First-principles data

r²SCAN run on GaN (gallium(III) nitride) [P6_3mc, No. 186], wurtzite phase, under pure shear stress on the (11-20) plane in the [0001] direction finished: relative change in shear-plane spacing at 21% shear strain = -2.0 %, relative change in shear-plane spacing at 24.5% shear strain = -2.9 %, relative change in shear-plane spacing at 28% shear strain = -3.7 %, relative change in shear-plane spacing at 31.5% shear strain = -4.8 %
BEEF-vdW on rescaled rev-vdW-DF2 geometries run on N at a subsurface interstitial site of Rh(111), N adlayer at 5.3 at./nm² (3 at./cell), most weakly held atom buried at its energetically preferred site no more than 2.15 Å down, rest of the layer still on the surface (remark: the same calculation in rev-vdW-DF2 missed its lab check on pure metals) finished: energy referenced to nitrogen adsorbed on the surface = 1.30 eV